Simulation summary

Formula	Space group	Case	Functional	Remark	Result
lanthanum silver nickel oxide (La4AgNiO8)	Cmmm	-	PBE+U	-	unit-cell edge length a 5.634 Å; lattice constant b 12.79 Å; lattice parameter c 5.670 Å
alpha-tungsten monoboride	-	uniaxial strain ∥ [110]: -2%	r²SCAN	-	elastic strain energy 8.190 meV/atom; uniaxial stress (+ tensile, − compressive) -12.52 GPa
niobium tungsten silicide (NbW3Si8)	Cmmm	uniaxial strain ∥ [010]: +1%	MACE-MPA-0 (machine-learned potential)	-	elastic strain energy 2.398 meV/atom; uniaxial stress (+ tensile, − compressive) 5.591 GPa
tantalum tungsten rhenium sulfide (Ta2WReS8)	Pmm2	(010) in-plane biaxial strain of +1%	PBE+D3(BJ)	-	DOS within ~0.4 eV of EF 0.215 states/eV per atom; elastic strain energy 2.826 meV/atom; half-trace of the in-plane stress tensor (compression negative) 2.667 GPa
GaInB2N4	P2/m	-	AM05	doubtful: it includes the strain energy of another functional's geometry	enthalpy of formation -0.28 eV per atom
scandium indium selenide (ScInSe3)	Cm	-	GGA-PBE	-	d_avg (Se site to first-shell neighbours) 2.837 Å
zirconium tin telluride (ZrSnTe4)	P3m1	-	LDA	-	DOS within ~0.2 eV of EF 0.441 states/eV per atom
scandium aluminum nitride (Sc3Al2N5)	R-3m	(0001) in-plane biaxial strain of -4.5%	PET-OMat-S (machine-learned potential)	-	cell volume per atom 9.5 Å3/atom